Calculated properties

monoclinic ZrO2 (P21/c), Cl on O's site next to N on O's site, charge +1, spin 1/2, on the O site with 3 Zr at a mean 2.09 Å and the O site with 3 Zr at a mean 2.09 Å, about C1 symmetry by HSE (remark: this charge is never the stable one) => total net spin on chlorine atoms 0.00 electrons, total net spin on nitrogen atoms 0.86 electrons, total net spin on oxygen atoms 0.15 electrons, total net spin on zirconium atoms -0.01 electrons